Compound  Space group  Theory  Result
Au3AgZr4  P4mm  r2SCAN  number of electrons in occupied 4d states per Zr atom 3.1; band center ε_4d − E_F of occupied Zr states -1.82 eV; number of electrons in occupied 4d states per Ag atom 9.7; band center ε_4d − E_F of occupied Ag states -5.37 eV; number of electrons in occupied 5d states per Au atom 9.6; band center ε_5d − E_F of occupied Au states -5.15 eV
PaCsH2Cl8  P-1  r²SCAN+rVV10  number of electrons in occupied 5p states per Cs atom 6.0; occupied Cs 5p band centre relative to the VBM -5.66 eV; number of electrons in occupied 6d states per Pa atom 2.5; number of electrons in occupied 5f states per Pa atom 1.6; occupied Pa 5f band centre relative to the VBM -0.93 eV; number of electrons in occupied 1s states per H atom 0.4
SnCs2As  Pbcm  r²SCAN+rVV10  number of electrons in occupied 5p states per Cs atom 5.9; band center ε_5p − E_F of occupied Cs states -10.61 eV; number of electrons in occupied 5s states per Sn atom 1.6; band center ε_5s − E_F of occupied Sn states -7.04 eV; number of electrons in occupied 5p states per Sn atom 2.7; number of electrons in occupied 4s states per As atom 1.7
Zn4Fe3  I4/mmm  r2SCAN  number of electrons in occupied 3d states per Fe atom 6.8; band center ε_3d − E_F of occupied Fe states -2.76 eV; number of electrons in occupied 3d states per Zn atom 10; band center ε_3d − E_F of occupied Zn states -7.87 eV
RuSbS  P21/c  r2SCAN  number of electrons in occupied 3p states per S atom 4.3; occupied S 3p band centre relative to the VBM -4.55 eV
SnSe2O6  R3  r²SCAN+rVV10  number of electrons in occupied 5s states per Sn atom 0.6; occupied Sn 5s band centre relative to the VBM -7.43 eV; number of electrons in occupied 5p states per Sn atom 1.0; occupied Sn 5p band centre relative to the VBM -4.99 eV; number of electrons in occupied 4p states per Se atom 2.1; occupied Se 4p band centre relative to the VBM -4.84 eV
Cs2KLuAs2  Ibam  r²SCAN+rVV10  number of electrons in occupied 5p states per Cs atom 5.9; occupied Cs 5p band centre relative to the VBM -9.65 eV; number of electrons in occupied 3p states per K atom 6.0; occupied K 3p band centre relative to the VBM -14.50 eV; number of electrons in occupied 5d states per Lu atom 2.0; number of electrons in occupied 4f states per Lu atom 14
SnN2F2  Cm  r²SCAN+rVV10  number of electrons in occupied 5s states per Sn atom 1.8; occupied Sn 5s band centre relative to the VBM -3.23 eV; number of electrons in occupied 5p states per Sn atom 0.8; occupied Sn 5p band centre relative to the VBM -3.73 eV; number of electrons in occupied 2p states per N atom 3.0; occupied N 2p band centre relative to the VBM -5.88 eV
SnNpK2Cl8  P2/m  r²SCAN+U  number of electrons in occupied 3p states per K atom 6.0; occupied K 3p band centre relative to the VBM -12.37 eV; number of electrons in occupied 6d states per Np atom 2.1; number of electrons in occupied 5f states per Np atom 3.8; occupied Np 5f band centre relative to the VBM -2.05 eV; number of electrons in occupied 5s states per Sn atom 1.9
Ga3Zn4Sr  P4/mmm  r2SCAN  number of electrons in occupied 3d states per Zn atom 10; band center ε_3d − E_F of occupied Zn states -7.46 eV; number of electrons in occupied 4s states per Ga atom 1.5; band center ε_4s − E_F of occupied Ga states -6.54 eV; number of electrons in occupied 4p states per Ga atom 3.2; band center ε_4p − E_F of occupied Ga states -2.60 eV
Mo2ScNaO8  P-3m1  r2SCAN  number of electrons in occupied 3d states per Sc atom 1.1; occupied Sc 3d band centre relative to the VBM -2.62 eV; number of electrons in occupied 4d states per Mo atom 3.4; occupied Mo 4d band centre relative to the VBM -3.46 eV; number of electrons in occupied 2p states per O atom 4.8; occupied O 2p band centre relative to the VBM -1.75 eV
Y8Ge3Te4Se  R-3m  r²SCAN+rVV10  number of electrons in occupied 5s states per Te atom 1.6; band center ε_5s − E_F of occupied Te states -12.37 eV; number of electrons in occupied 5p states per Te atom 4.6; band center ε_5p − E_F of occupied Te states -4.00 eV; number of electrons in occupied 4p states per Se atom 4.6; band center ε_4p − E_F of occupied Se states -4.87 eV
Ga3Ag2Sc2  Cmcm  r2SCAN  number of electrons in occupied 4p states per Ga atom 2.6; band center ε_4p − E_F of occupied Ga states -2.75 eV
CuPdSc2  Fm-3m  r2SCAN  number of electrons in occupied 3d states per Sc atom 1.8; band center ε_3d − E_F of occupied Sc states -2.14 eV; number of electrons in occupied 4d states per Pd atom 9.3; band center ε_4d − E_F of occupied Pd states -3.77 eV; number of electrons in occupied 3d states per Cu atom 9.7; band center ε_3d − E_F of occupied Cu states -3.28 eV
CdPbTeO6  P-31c  r2SCAN  number of electrons in occupied 5s states per Te atom 0.7; occupied Te 5s band centre relative to the VBM -9.34 eV; number of electrons in occupied 5p states per Te atom 1.2; occupied Te 5p band centre relative to the VBM -4.88 eV; number of electrons in occupied 2p states per O atom 5.0; occupied O 2p band centre relative to the VBM -2.14 eV
C14H26CdN2O12  P-1  r²SCAN+rVV10  number of electrons in occupied 2p states per N atom 3.6; occupied N 2p band centre relative to the VBM -3.82 eV; number of electrons in occupied 1s states per H atom 0.5; occupied H 1s band centre relative to the VBM -5.92 eV; number of electrons in occupied 4d states per Cd atom 10; occupied Cd 4d band centre relative to the VBM -5.59 eV
C12H11NO3S2  P-1  r²SCAN+rVV10  number of electrons in occupied 2p states per C atom 2.6; occupied C 2p band centre relative to the VBM -5.59 eV; number of electrons in occupied 1s states per H atom 0.6; occupied H 1s band centre relative to the VBM -5.70 eV; number of electrons in occupied 2p states per O atom 4.6; occupied O 2p band centre relative to the VBM -3.52 eV
Sc6CoGa2  P-62m  r2SCAN  number of electrons in occupied 4p states per Ga atom 2.8; band center ε_4p − E_F of occupied Ga states -1.78 eV
SnZnLa2  P21/m  r2SCAN  number of electrons in occupied 5d states per La atom 2.2; band center ε_5d − E_F of occupied La states -1.40 eV; number of electrons in occupied 4f states per La atom 0.1; band center ε_4f − E_F of occupied La states -1.06 eV; number of electrons in occupied 3d states per Zn atom 9.9; band center ε_3d − E_F of occupied Zn states -7.12 eV
ZrNiPr2O6  P21/c  r²SCAN+U  number of electrons in occupied 2p states per O atom 5.0; occupied O 2p band centre relative to the VBM -2.13 eV
Al5CuNi2Ti2  P4/mbm  r2SCAN  number of electrons in occupied 3d states per Ti atom 2.9; band center ε_3d − E_F of occupied Ti states -1.86 eV; number of electrons in occupied 3d states per Ni atom 8.9; band center ε_3d − E_F of occupied Ni states -2.63 eV; number of electrons in occupied 3d states per Cu atom 9.7; band center ε_3d − E_F of occupied Cu states -3.68 eV
Zr4AlN2S  P-6m2  r2SCAN  number of electrons in occupied 3p states per Al atom 2.2; band center ε_3p − E_F of occupied Al states -2.43 eV; number of electrons in occupied 4d states per Zr atom 2.8; band center ε_4d − E_F of occupied Zr states -3.27 eV; number of electrons in occupied 2p states per N atom 4.0; band center ε_2p − E_F of occupied N states -5.53 eV
Zn2VIO7  Pc  r2SCAN  number of electrons in occupied 3d states per Zn atom 9.9; occupied Zn 3d band centre relative to the VBM -4.15 eV; number of electrons in occupied 3d states per V atom 2.9; occupied V 3d band centre relative to the VBM -3.19 eV; number of electrons in occupied 5p states per I atom 2.2; occupied I 5p band centre relative to the VBM -5.49 eV
Ga3Co2Y2  C2/m  r2SCAN  number of electrons in occupied 4d states per Y atom 2.1; band center ε_4d − E_F of occupied Y states -2.28 eV; number of electrons in occupied 3d states per Co atom 7.9; band center ε_3d − E_F of occupied Co states -1.70 eV; number of electrons in occupied 4s states per Ga atom 1.1; band center ε_4s − E_F of occupied Ga states -6.80 eV